| Compound | System | Theory | Remark | Result |
|---|---|---|---|---|
| (101)-oriented alpha-cristobalite SiO₂ with a silanol number of 4.9 OH/nm2 (all single silanols) | reaction O-H* + SiH3(NSi2H6) → O-SiH2(NSi2H6)* + H2 (first ligand exchange), 1.63 nm² cell | HSE06-D3(BJ)//r2SCAN+rVV10 | not checked against measurements; includes a rearrangement after desorption | energy required to desorb the gaseous product -0.13 eV |
| Si(111):H (1 H per top Si) | etch step (*Si)3Si• + ClF3(g) → (*Si)3SiF + ClF2(g) (the dangling bond taking F from ClF3), 1.15 nm² cell | HSE06-D3(BJ)//r2SCAN+rVV10 with a CCSD(T) cluster correction | not checked against measurements; includes a rearrangement after desorption; other bonds change too | E_des of the gaseous product -0.39 eV |